First-principles data

[vdW-DF2] Hg4BeSe5 (space group #82), -1% biaxial strain in the (001) plane: energy difference ΔE with respect to the unstrained lattice = 0.726 meV per atom, average of the two in-plane principal stresses (tension taken as positive) = -0.383 GPa
[PBEsol] β-cristobalite SiO2 (space group #122), -1% uniaxial strain along [110]: energy difference ΔE with respect to the unstrained lattice = 0.401 meV per atom, σ (uniaxial, tension positive) = -0.460 GPa